formula & symmetry & case & method & remark & result \\
\hline
Si(110):H (1 H per top Si) & - & etch step (*Si)(*SiH)2SiH + HF(g) → (*Si)(*SiH)2SiF + H2(g) (HF replacing H), simulation box with 1.25 nm² in-plane area & transition-state theory on r2SCAN+rVV10 & this method missed its lab check on barriers & log₁₀ of the barrier-crossing rate (s⁻¹ per free site) from the gas phase at 25 °C and 1 Torr -16.7; log₁₀ of the barrier-crossing rate (s⁻¹ per free site) from the gas phase at 250 °C and 1 Torr -8.1; log₁₀ of the barrier-crossing rate (s⁻¹ per free site) from the gas phase at 600 °C and 1 Torr -3.4; log₁₀ of the surface reaction rate constant k (s⁻¹) from the adsorbed state at 25 °C -10.0 \\
the gas-phase reaction SiF3(OEt) → SiF3 + OEt & - & - & a collision-limit estimate on r2SCAN-D4//PBE0-D3(BJ) & not checked against measurements & log10 of the upper limit to the high-pressure-limit rate constant (s⁻¹) at 200 °C -34.4; log10 of the upper limit to the high-pressure-limit rate constant (s⁻¹) at 300 °C -24.9; log10 of the upper limit to the high-pressure-limit rate constant (s⁻¹) at 400 °C -18.3 \\
methylated amorphous SiO2 (a model of SiOCH), with 2.8 Si-CH3 and 1.4 OH per nm² & - & inhibitor layer of butyltrihydroxysilane (bound by Si(nBu)(OH)3 → SiC4H11O3* + H*, opening a bond of the surface), 1.45 nm² cell & ωB97M-V//r2SCAN+rVV10 & r2SCAN+rVV10 missed its lab check on layers' densities and losses; one patch of a glass that a learned potential made; the slab may have a lower form & reaction energy per molecule for raising the grafting density from 0 to 0.7 nm⁻² -1.65 eV; reaction energy per molecule for raising the grafting density from 0.7 to 1.4 nm⁻² -1.84 eV; reaction energy per molecule for raising the grafting density from 1.4 to 2.1 nm⁻² -1.57 eV; reaction energy per molecule for raising the grafting density from 2.1 to 2.8 nm⁻² -1.55 eV \\
the reaction CH3OH* → CH3* + OH* on Mo(110) precovered with 6.2 Br per nm² & - & 1.12 nm² cell & RPBE//rev-vdW-DF2 & a structure isn't fully relaxed & barrier height from the adsorbed reactant to the transition state 1.56 eV; reverse activation barrier from the separately adsorbed products 2.64 eV; transition-state level on the energy profile, with the gas-phase reactant as zero 1.52 eV; change in apparent activation energy relative to the clean surface, both measured from the gas phase 0.54 eV \\
wurtzite InN & P63mc & Sb on In's site, charge +2, no free-carrier scattering, 1e20 defects/cm³ & HSE06 (partly with r2SCAN force constants) + T-matrix and Boltzmann transport & the same calculation in r2SCAN missed its lab check on dopants that give free carriers & average defect scattering rate of 0.5 THz phonons from mass contrast alone 6.6e-05 ns⁻¹; average defect scattering rate of 1 THz phonons from mass contrast alone 0.0011 ns⁻¹; average defect scattering rate of 1.5 THz phonons from mass contrast alone 0.0064 ns⁻¹; average defect scattering rate of 2 THz phonons from mass contrast alone 0.025 ns⁻¹; average defect scattering rate of 3 THz phonons from mass contrast alone 0.34 ns⁻¹; average defect scattering rate of 4 THz phonons from mass contrast alone 0.40 ns⁻¹ \\
gas-phase EI fragmentation of Ru(allyl) giving [allyl]⁺ + Ru + 2e⁻ & - & - & PBE0-D3(BJ)//ωB97X-D3(BJ) & not checked against measurements; an atom's spin-orbit lowering may be too small & thermochemical threshold at 0 K 10.79 eV \\
bare ruthenium(0001) & - & reaction RuO4 → RuO3* + O* at a full inhibitor layer of hexanethiol (bound by HexSH → C6H13S* + ½ H2; 5.7 per nm²), surface cell area 1.57 nm², p = 10 Pa & transition-state theory on rev-vdW-DF2//r2SCAN+rVV10 & not checked against measurements; each molecule is taken to wait as the bound ion; from a constrained structure, not a true saddle; other bonds change too; the adsorbed precursor is ionized, so this holds only at about one per cell; the inhibitors move aside, over an unknown barrier; the top may be a constrained point on the way into the layer; with estimated vibrations & decadic logarithm of the rate coefficient in s⁻¹ for reaction out of the adsorbed state at 250 °C -0.8 \\
oxygen vacancy with incorporated hydrogen near the interface between amorphous HfO$_{2}$ and the amorphous InGaZnO$_{4}$ beneath it & - & 1.9 Å into the a-HfO$_{2}$ from interface 1 & hybrid DFT (HSE06) & one site in one model; includes a wider rearrangement of the stack; a lower structure may be missing; the passivant doesn't stay bonded at the defect; not checked against measurements & ΔE of the passivation reaction with H$_{2}$ molecules as reference, E$_{F}$ = midgap of a-InGaZnO$_{4}$ (ΔE < 0 exothermic) -3.01 eV \\
aqueous [Ga(OH)3-OSi(OH)3]⁻ & - & before any attack on the bond shown by the dash & B3LYP-D4/C-PCM & continuum solvation is poor at so high a charge & interatomic distance r(Ga-O) for the bond to the departing group 1.871 Å \\
the gas-phase dissociation MoMe(CO) → MoMe + CO & - & - & PBE0-D3(BJ)//ωB97X-D3(BJ) & not checked against measurements & ΔE$_{diss}$(0 K) 1.06 eV \\
isolated neutral As–In atom pair & - & pair energy minus the sum of the isolated-atom energies, lowest state found & scalar-relativistic MP2 & not checked against measurements & interaction energy at a separation of 2.2 Å -0.809 eV; interaction energy at a separation of 2.4 Å -1.308 eV \\
gas-phase electron-impact dissociative ionization e + H$_{2}$O$_{2}$ → OH⁺ + OH + 2e & - & parent molecule: hydrogen peroxide & PBE0-D3(BJ)//ωB97X-D3(BJ) & - & thermochemical threshold at 0 K 14.94 eV \\